Simulation summary

We ran ωB97X-D3(BJ) on the product complex of the gas-phase protolysis Pt(MeCp)(CH3)3 + CH3OH → Pt(CH3O)(CH3)3 + MeCpH (singlet; MeCpH: 1-methylcyclopentadiene) and found that its H-C distance (bond that the reaction forms) is 1.10 Å and its H-C Mayer bond order (bond that the reaction forms) is 0.92.